Formula & Symmetry & Functional & Remark & Magnetic moment [μ_B/atom] \\
\hline
monoclinic sodium manganese selenide (Na$_2$MnSe$_3$) & No. 12 & r2SCAN+rVV10 & - & 0.00 \\
Tl2Hg3Se4 & C222 & r2SCAN+rVV10 & - & 0.00 \\
tetragonal cobalt selenide (CoSe) & No. 87 & DFT-PBEsol & - & 0.00 \\
Ba4PbBi2O10 & I4/mmm & DFT (r2SCAN) & - & 0.00 \\
orthorhombic LaOS & No. 64 & DFT-PBE & - & 0.00 \\
monoclinic lithium titanium vanadium fluoride (LiTiVF$_6$) & No. 15 & DFT (r2SCAN) & - & 0.00 \\
ZrCu2Zn & Fm-3m & DFT-PBE & - & 0.00 \\
ZnNH & Cc & DFT (r2SCAN) & - & 0.00 \\
cubic Ba-Bi compound BaBi$_3$ & No. 221 & r2SCAN+rVV10 & - & 0.00 \\
RbKCuBr4 & P21 & r2SCAN+rVV10 & - & 0.00 \\
cubic Ni-Al compound Ni$_3$Al$_7$ & No. 229 & DFT-PBE & - & 0.00 \\
LiLaTe & P63/mmc & DFT-PBE & - & 0.00 \\
Mn2OF3 & P-1 & r2SCAN+U & - & 0.00 \\
monoclinic iron tantalum oxide (FeTaO$_4$) & No. 12 & DFT (r2SCAN) & - & 0.00 \\
tetragonal RbBC$_4$N$_4$ & No. 88 & DFT (r2SCAN) & - & 0.00 \\
cubic K-Dy-Pt compound KDyPt$_4$ & No. 216 & DFT-PBE & 4f moments left out & 0.00 \\
Ce2Co5P3 & P4mm & DFT (r2SCAN) & - & 0.08 \\
orthorhombic cobalt phosphide (Co$_3$P) & No. 62 & DFT (r2SCAN) & - & 0.88 \\
tetragonal calcium iron oxide (CaFe$_3$O$_4$) & No. 131 & DFT-PBE & - & 0.51 \\
orthorhombic tungsten beryllium boride (W$_2$BeB$_2$) & No. 71 & DFT (r2SCAN) & - & 0.00 \\
Cs3TaS4 & Pnma & r2SCAN+rVV10 & - & 0.00 \\
monoclinic KClO$_4$ & No. 11 & DFT-PBE & - & 0.00 \\
tetragonal La-Mg-Al compound La$_5$Mg$_4$Al & No. 83 & DFT (r2SCAN) & - & 0.00 \\
orthorhombic barium manganese nitride (BaMnN$_2$) & No. 64 & DFT (r2SCAN) & - & 0.00 \\